yttrium fluoride (space group Pm-3m) was studied in DFT-PBE, where its CBM effective mass equals 0.66 m_0.

Zn3SeTe2 (space group C222) was studied in DFT-PBE (remark: doubtful: the gap is so narrow that the bands may be inverted), where its CBM effective mass equals 0.04 m_0.

Within WC, Pb2CdSe3 (space group P-3m1) (remark: doubtful) is found to have a CBM effective mass of 0.22 m_0.

PbBeF4 (space group Pnma) (at 1 GPa) was studied in rev-vdW-DF2, where its CBM effective mass equals 0.78 m_0.

Within DFT-r2SCAN, SnSi5C6 (space group P3m1) is found to have a CBM effective mass of 0.30 m_0.

Within GFN1-xTB (tight binding), GeSi5N8 (space group Pm) (+1.5% biaxial strain in the (001) plane) is found to have a CBM effective mass of 0.96 m_0.

Within DFT-PBEsol, AlGaS3 (space group Cm) is found to have a CBM effective mass of 0.55 m_0.

Within DFT-PBEsol, TaScBa2O6 (space group Pmm2) (-3% [100] uniaxial strain) (remark: doubtful) is found to have a CBM effective mass of 0.73 m_0.

Within DFT (LDA), GeSi5 (space group P2/m) (at 1 GPa) (remark: doubtful) is found to have a CBM effective mass of 0.26 m_0.

Within DFT-r2SCAN, sodium zinc orthosilicate (space group C222_1) is found to have a CBM effective mass of 0.43 m_0.

Within revPBE, lithium indium oxide (space group P6_3/mmc) is found to have a CBM effective mass of 0.33 m_0.

Within SCAN, CsCl-type cesium bromide is found to have a CBM effective mass of 0.32 m_0.

KYHf2S6 (space group Amm2) was studied in DFT-PBEsol, where its CBM effective mass equals 0.49 m_0.

Within SCAN, Al4Te2SeS (space group P3m1) (on the lattice of Ga4Te2SeS) is found to have a CBM effective mass of 0.42 m_0.

InGaSeTe (space group R3m) was studied in DFT (LDA), where its CBM effective mass equals 0.06 m_0.

Ti2HfSiO8 (space group Pmmm) (at 5 GPa) was studied in DFT-PBEsol, where its CBM effective mass equals 0.93 m_0.